Simulation summary

Compound	Symmetry	Functional	m_e* (DOS) [mₑ]	Effective density of states for electrons at T = 300 K [cm⁻³]	Separation between the lowest conduction band and the next one of the same spin [eV]	Hole effective mass m_h* [mₑ]	m*_DOS,h [mₑ]	N_v at 300 K [cm⁻³]
LiMnHP2O7	P-1	r2SCAN+U	0.56	1e+19	0.61	50	17	1.7e+21